First-principles data

At the r²SCAN+rVV10 level, SiH2Cl2 on bare t-W2N(001) (β-Mo2N structure type) (non-dissociative adsorption, θ = 0.68 nm⁻²) (remark: the surface is metastable, as it has a lower form; at best metastable, as a reacted form is lower in r2SCAN+rVV10) shows a shortest bond from adsorbate Cl to surface W of 2.65 Å, a largest change in Si-Cl bond length on adsorption of 0.035 Å and a largest change in Si-H bond length on adsorption of 0.004 Å.